First-principles data

the conversion of HF and SiH2F(GeH3) to SiH2F2 and GeH4 in an aqueous medium (solutes in molecular (undissociated) form, 1 M in pure water, implicit solvation only) was studied in ωB97M-V/SMD//B3LYP-D4 (remark: checked against only a few measurements; the continuum hydrates HF too weakly), where its Gibbs free energy change for the reaction at 25 °C equals -130.8 kJ/mol and its ΔE_elec of reaction equals -124.5 kJ/mol.
the aqueous reaction HCl + [Si(OH)3(OAl(OH)3)]⁻ → Si(OH)4 + [AlCl(OH)3]⁻ (undissociated molecules at 1 mol/L in pure water, no explicit solvent) was studied in ωB97M-V/SMD//B3LYP-D4 (remark: checked against only a few measurements), where its Gibbs free energy change for the reaction at 25 °C equals -27.8 kJ/mol and its ΔE_elec of reaction equals -20.7 kJ/mol.
Within PBE0-D3(BJ)/SMD//B3LYP-D4, the conversion of HF and GeF3(SnH3) to GeF4 and SnH4 in an aqueous medium (solutes in molecular (undissociated) form, 1 M in pure water, implicit solvation only) (remark: checked against only a few measurements; the continuum hydrates HF too weakly) is found to have a Gibbs free energy change for the reaction at 25 °C of 61.5 kJ/mol.
Within ωB97M-V/SMD//B3LYP-D4, the aqueous transformation of the reactants H2O and Ga(OH)2(OGaF2(H2O))(H2O) into the products GaF2(OH)(H2O) and Ga(OH)3(H2O) (solutes in molecular (undissociated) form, 1 M in pure water, implicit solvation only) (remark: checked against only a few measurements) is found to have a Gibbs free energy change for the reaction at 25 °C of 35.7 kJ/mol and a ΔE_elec of reaction of 61.7 kJ/mol.
the aqueous reaction H2O2 + H16Si10 (SMILES [SiH2]1[SiH]2[SiH2][SiH]3[SiH2][SiH]1[SiH2][SiH]([SiH2]2)[SiH2]3) → H2O + H16OSi10 (SMILES O1[SiH2][SiH]2[SiH2][SiH]3[SiH2][SiH]1[SiH2][SiH]([SiH2]2)[SiH2]3) (solutes in molecular (undissociated) form, 1 M in pure water, implicit solvation only) was studied in r²SCAN-D4/SMD//B3LYP-D4 (remark: checked against only a few measurements), where its Gibbs free energy change for the reaction at 25 °C equals -453.0 kJ/mol.
Within DLPNO-CCSD(T)/CBS//B3LYP-D4 plus ωB97M-V/SMD solvation, the conversion of HF and SiCl(OH)(OSiH3)2 to HCl and SiF(OH)(OSiH3)2 in an aqueous medium (solutes in molecular (undissociated) form, 1 M in pure water, implicit solvation only) (remark: checked against only a few measurements; the continuum hydrates HF too weakly) is found to have a Gibbs free energy change for the reaction at 25 °C of -45.1 kJ/mol.
the conversion of SiHF3 and H2O2 to H2O and SiF3(OH) in an aqueous medium (solutes in molecular (undissociated) form, 1 M in pure water, implicit solvation only) was studied in ωB97M-V/C-PCM//B3LYP-D4 (remark: checked against only a few measurements), where its Gibbs free energy change for the reaction at 25 °C equals -440.4 kJ/mol.
the conversion of Si(CH3)(OSiH3)3 and S(O)2(OH)(OOH) to Si(OCH3)(OSiH3)3 and H2SO4 in an aqueous medium (solutes in molecular (undissociated) form, 1 M in pure water, implicit solvation only) was studied in LC-ωPBE-D3(BJ)/SMD//B3LYP-D4 (remark: checked against only a few measurements), where its Gibbs free energy change for the reaction at 25 °C equals -347.2 kJ/mol.
the aqueous reaction H3PO4 + Hf(OH)3(NHHf(OH)3) → P(O)(OH)2(OHf(OH)3) + Hf(OH)3(NH2) (solutes in molecular (undissociated) form, 1 M in pure water, implicit solvation only) was studied in r²SCAN-D4/SMD//B3LYP-D4 (remark: checked against only a few measurements), where its Gibbs free energy change for the reaction at 25 °C equals -84.6 kJ/mol.
the aqueous reaction HF + Si(OH)3(SnH3) → SiF(OH)3 + SnH4 (undissociated molecules at 1 mol/L in pure water, no explicit solvent) was studied in ωB97M-V/C-PCM//B3LYP-D4 (remark: checked against only a few measurements), where its Gibbs free energy change for the reaction at 25 °C equals -143.4 kJ/mol.
Within ωB97M-V/SMD//B3LYP-D4, the conversion of SiHF2(GeH3) and H2O to SiHF2(OH) and GeH4 in an aqueous medium (solutes in molecular (undissociated) form, 1 M in pure water, implicit solvation only) (remark: checked against only a few measurements) is found to have a Gibbs free energy change for the reaction at 25 °C of -117.0 kJ/mol and a ΔE_elec of reaction of -101.5 kJ/mol.
the aqueous reaction H2O + Si(OH)(OSiH3)(NHSiH3)2 → SiH3(OH) + Si(OH)2(NHSiH3)2 (undissociated molecules at 1 mol/L in pure water, no explicit solvent) was studied in LC-ωPBE-D3(BJ)/SMD//B3LYP-D4 (remark: checked against only a few measurements), where its Gibbs free energy change for the reaction at 25 °C equals 12.2 kJ/mol.